crystal; system; functional; remark; initial-state chemical shift of the O 1s binding energy from its mean in the defect-free film [eV]; defect-induced initial-state shift in the O 1s binding energy of the same atom [eV]
InGaZnO₄ in the amorphous phase; "O atom (bonded to 2 In and 1 Zn; 3.53 Å from the defect) at an O vacancy (charge 0; the missing O was bonded to 3 In and 1 Ga; nearest metals In at 1.7 Å, In at 2.2 Å, Ga at 2.2 Å, In at 2.3 Å and Ga at 3.5 Å)"; r2SCAN; "not checked against measurements; a learned potential made the glass; it may ionize in a larger cell; with the core hole its sign may differ"; -0.42; -0.10